First-principles data

- AlN (aluminium nitride), C_N–Li_Al, charge 0, spin 1/2, about Cs symmetry, nucleus: Al with 3 N at 1.87 to 1.89 Å and 1 C at 2.21 Å, 2.21 Å from the atom with the most spin, mean of 2 alike: PBEsol on HSE06 geometries (remark: this charge is never the stable one) e²qQ/h of ²⁷Al 12.2 MHz, ∫(ρ↑ − ρ↓) dV over the atom's Voronoi cell 0.050 electrons
- sapphire (aluminum(III) oxide), C_Al–F_O, charge +3, spin 1/2, about C1 symmetry, nucleus: Al with 5 O at 1.80 to 1.92 Å, 1.9 Å from the atom with the most spin: PBEsol on HSE06 geometries e²qQ/h of ²⁷Al -4.77 MHz, ∫(ρ↑ − ρ↓) dV over the atom's Voronoi cell -0.002 electrons